{"formula": "LiGe2N3", "sg": "Cmc21, orthorhombic", "case": "Li_i^0 defect, 36-atom cell, from the pure elements", "xc": "SevenNet-l3i5 (machine-learned potential)", "formation enthalpy [eV]": 0.6}
{"formula": "Rb2Al2As2O7", "sg": "Imm2, orthorhombic", "case": "N_O defect (3-fold site), 7.14% N", "xc": "DFT (r2SCAN)", "unit cell dimension a [Å]": 5.451, "lattice parameter b [Å]": 9.656, "length of lattice vector c [Å]": 8.963, "mean dopant–neighbour distance over the 2 closest atoms [Å]": 1.839, "relative change in volume per atom [%]": 1.211}
{"formula": "Mo4Se5S3", "sg": "Cm, monoclinic", "case": "Vac_Se^0 defect (site 5 of 5), 24-atom cell", "xc": "PBE+D3(BJ)", "computed largest energy gap near the Fermi level [eV]": 0.207, "computed energy gap between occupied and unoccupied states [eV]": 0.207}
{"formula": "AlB2N3", "sg": "Cm, monoclinic", "case": "Vac_N^0 defect (next to 1 B), 30-atom cell", "xc": "DFT-PBE", "total spin moment per cell [μB]": 1, "largest single-site spin moment (m_max) [μB]": 0.093}
{"formula": "Al4PAs2Sb", "sg": "R3m, rhombohedral", "case": "Si_Sb defect, 1 in 4", "xc": "DFT-PBEsol", "remark": "doubtful: the moment doesn't fit the electron count, so bands are partly filled on this k-mesh", "total spin moment per cell [μB]": 0.559, "largest single-site spin moment (m_max) [μB]": 0.051}
{"formula": "InGaPAs", "sg": "C222, orthorhombic", "case": "Ge_Ga defect, under -2.4% of biaxial strain in the (110) plane (on the ordered crystal's own axes), 1 in 8", "xc": "DFT-PBE", "unit cell dimension a [Å]": 5.696, "lattice parameter b [Å]": 6.010, "length of lattice vector c [Å]": 11.46, "mean dopant–neighbour distance over the 4 closest atoms [Å]": 2.482, "relative change in volume per atom [%]": 0.691}
{"formula": "InScO3", "sg": "C2/m, monoclinic", "xc": "DFT-PBE", "directionally averaged hole effective mass (harmonic mean) [m0]": 2.829}
{"formula": "Sb6SeTe8", "sg": "Cm, monoclinic", "xc": "HSE06+D3(BJ)", "computed largest energy gap near the Fermi level [eV]": 0.475, "computed energy gap between occupied and unoccupied states [eV]": 0.475}
{"formula": "KNa2AuO2", "sg": "Pnnm", "case": "(001) surface, 4.0 Å film", "xc": "DFT-PBE", "average nearest-neighbor distance [Å]": 2.174, "separation of the film's two opposite outermost atomic planes [Å]": 4.952, "closest atom–atom distance [Å]": 2.031}
{"formula": "HfSi2N4", "sg": "Pm, monoclinic", "xc": "DFT-PBE", "computed energy band gap [eV]": 2.4}
{"formula": "cubic BAs", "case": "Vac_B^0 defect, 54-atom cell, B-rich", "xc": "DFT-PBEsol", "remark": "doubtful: it includes the strain energy of another functional's geometry", "formation enthalpy [eV]": 2.1}
{"formula": "MoAlB MAB phase (001) surface", "case": "6.2 Å film", "xc": "DFT-PBEsol", "DOS within ~0.2 eV of EF [states/eV per atom]": 0.687}
{"formula": "InAlO3 (001) surface", "sg": "C2/m, monoclinic", "case": "11.7 Å film", "xc": "DFT-PBE", "IP [eV]": 6.3}
{"formula": "AuSn2", "sg": "Pbca", "xc": "DFT-PBEsol", "DOS within ~0.4 eV of EF [states/eV per atom]": 0.349}
{"formula": "RuCo4Si10", "sg": "C2/m, monoclinic", "xc": "r2SCAN+rVV10", "DOS within ~0.4 eV of EF [states/eV per atom]": 0.372}
{"formula": "InAl2P3", "sg": "P3m1, trigonal", "case": "Al_P^0 defect (next to 1 Al and 3 In), 24-atom cell, from the pure elements", "xc": "PBEsol+D3(BJ)", "remark": "doubtful: it includes the strain energy of another functional's geometry", "formation enthalpy [eV]": 2.7}